AgCrZrS4 [P2/m]; r2SCAN; S 3p-band center vs. VBM (occupied states) -3.04 eV
K3B12H12Br [R-3m]; r2SCAN; Br 4p-band center vs. VBM (occupied states) -0.23 eV
CeRbGeS4 [P21/m]; r2SCAN+rVV10; Ge 4s-band center vs. VBM (occupied states) -11.04 eV; 4p-projected electron count per Ge site in the occupied bands 2.2; 3p-projected electron count per S site in the occupied bands 4.7; S 3p-band center vs. VBM (occupied states) -3.08 eV
Tl2PtCl6 [Fm-3m]; r2SCAN+rVV10; Cl 3p-band center vs. VBM (occupied states) -2.06 eV
CaAg2NpCl8 [P2/m]; r2SCAN+rVV10; Cl 3p-band center vs. VBM (occupied states) -2.99 eV
Th2KCs3Te6 [C2/m]; r2SCAN+rVV10; Th 5f-band center vs. VBM (occupied states) -0.94 eV; 5s-projected electron count per Te site in the occupied bands 1.7; Te 5s-band center vs. VBM (occupied states) -9.90 eV; 5p-projected electron count per Te site in the occupied bands 4.8; Te 5p-band center vs. VBM (occupied states) -1.36 eV
Sn3CaCs4Se9 [R3]; r2SCAN+rVV10; Se 4p-band center vs. VBM (occupied states) -1.41 eV
SnLi2Cs2I6 [C2/m]; r2SCAN+rVV10; I 5p-band center vs. VBM (occupied states) -1.67 eV
Cd3Tb2Ba4S10 [Cmc21]; r2SCAN+rVV10; S 3p-band center vs. VBM (occupied states) -1.63 eV
ZnYRbS3 [Cmcm]; r2SCAN+rVV10; S 3p-band center vs. VBM (occupied states) -1.68 eV
BeSiAsP [I212121]; r2SCAN; P 3p-band center vs. VBM (occupied states) -3.45 eV
VInBr3 [Pnma]; r2SCAN+U+rVV10; Br 4p-band center vs. VBM (occupied states) -3.41 eV
AuHgTl2Cl6 [C2/m]; r2SCAN+rVV10; Au 5d-band center vs. VBM (occupied states) -3.63 eV; 3p-projected electron count per Cl site in the occupied bands 5.5; Cl 3p-band center vs. VBM (occupied states) -3.11 eV
VTlRb2I6 [R-3]; r2SCAN+U+rVV10; V 3d-band center vs. VBM (occupied states) -1.76 eV; 5p-projected electron count per I site in the occupied bands 5.5; I 5p-band center vs. VBM (occupied states) -1.52 eV
SnHg2Se4 [I-4]; r2SCAN+rVV10; Se 4p-band center vs. VBM (occupied states) -2.35 eV
NpNaRbCl5 [C2/c]; r2SCAN+U; Cl 3p-band center vs. VBM (occupied states) -3.09 eV
InAgTeS [Cc]; r2SCAN+rVV10; Te 5s-band center vs. VBM (occupied states) -11.05 eV; 5p-projected electron count per Te site in the occupied bands 4.5; Te 5p-band center vs. VBM (occupied states) -2.41 eV; 3p-projected electron count per S site in the occupied bands 4.8; S 3p-band center vs. VBM (occupied states) -3.35 eV
SnIn4S4 [Pa-3]; r2SCAN+rVV10; Sn 5p-band center vs. VBM (occupied states) -1.42 eV; 3p-projected electron count per S site in the occupied bands 4.6; S 3p-band center vs. VBM (occupied states) -2.34 eV
K3BiS3 [P213]; r2SCAN+rVV10; S 3p-band center vs. VBM (occupied states) -0.92 eV
PaCuLiTe3 [Cmcm]; r2SCAN+rVV10; Te 5s-band center vs. VBM (occupied states) -11.58 eV; 5p-projected electron count per Te site in the occupied bands 4.4; Te 5p-band center vs. VBM (occupied states) -3.18 eV
C26H24Cl6Ga2P2 [P-1]; r2SCAN+rVV10; H 1s-band center vs. VBM (occupied states) -5.03 eV; 3p-projected electron count per Cl site in the occupied bands 5.5; Cl 3p-band center vs. VBM (occupied states) -1.70 eV
CuPrBaTe3 [Cmcm]; r2SCAN+rVV10; Te 5s-band center vs. VBM (occupied states) -10.75 eV; 5p-projected electron count per Te site in the occupied bands 4.9; Te 5p-band center vs. VBM (occupied states) -2.37 eV
RbTl4Br2Cl3 [Immm]; r2SCAN+rVV10; Br 4p-band center vs. VBM (occupied states) -1.85 eV; 3p-projected electron count per Cl site in the occupied bands 5.6; Cl 3p-band center vs. VBM (occupied states) -2.15 eV
HgIn2SnBr4 [C2/m]; r2SCAN+rVV10; Sn 5s-band center vs. VBM (occupied states) -5.82 eV; 5p-projected electron count per Sn site in the occupied bands 1.5; 4p-projected electron count per Br site in the occupied bands 5.3; Br 4p-band center vs. VBM (occupied states) -3.27 eV
GeAsP [C2]; r2SCAN+rVV10; As 4p-band center vs. VBM (occupied states) -2.84 eV; 3p-projected electron count per P site in the occupied bands 3.5; P 3p-band center vs. VBM (occupied states) -2.90 eV
InTl2RbBr4 [P2/m]; r2SCAN+rVV10; In 5s-band center vs. VBM (occupied states) -2.74 eV; 5p-projected electron count per In site in the occupied bands 0.8; 4p-projected electron count per Br site in the occupied bands 5.5; Br 4p-band center vs. VBM (occupied states) -2.46 eV
CsMnNpCl6 [Imma]; r2SCAN+U; Np 5f-band center vs. VBM (occupied states) -0.39 eV; 3p-projected electron count per Cl site in the occupied bands 5.5; Cl 3p-band center vs. VBM (occupied states) -3.16 eV
AgMg2InSe4 [Cm]; r2SCAN+rVV10; Se 4p-band center vs. VBM (occupied states) -2.81 eV
BaIn2As2 [P21/m]; r2SCAN+rVV10; As 4s-band center vs. VBM (occupied states) -10.56 eV; 4p-projected electron count per As site in the occupied bands 4.1; As 4p-band center vs. VBM (occupied states) -2.55 eV
LaCuPCl [R-3m]; r2SCAN+rVV10; P 3p-band center vs. VBM (occupied states) -2.81 eV; 3p-projected electron count per Cl site in the occupied bands 5.4; Cl 3p-band center vs. VBM (occupied states) -4.70 eV
BaTlCs2Br6 [P21/c]; r2SCAN+rVV10; Ba 5p-band center vs. VBM (occupied states) -12.16 eV; 4p-projected electron count per Br site in the occupied bands 5.6; Br 4p-band center vs. VBM (occupied states) -1.98 eV
CeCsSe2 [P63/mmc]; r2SCAN+rVV10; Se 4p-band center vs. VBM (occupied states) -2.57 eV